Computed values

| formula | case | method | remark | d_min(Ru–Zn), adsorbate Ru to surface Zn [angstrom] | d_min(Cl–Zn), adsorbate Cl to surface Zn [angstrom] | longest Ru-C bond length in the adsorbate [angstrom] | longest C-O bond length in the adsorbate [angstrom] | d_Ru–Cl of the adsorbed species [angstrom] |
|---|---|---|---|---|---|---|---|---|
| RuCl2(CO)3 adsorbed on Ru(0001) precovered with 15.7 Zn per nm² | 1.02 nm² cell | rev-vdW-DF2 | it may split as it lands | 2.76 | 2.39 | 1.95 | 1.16 | 2.49 |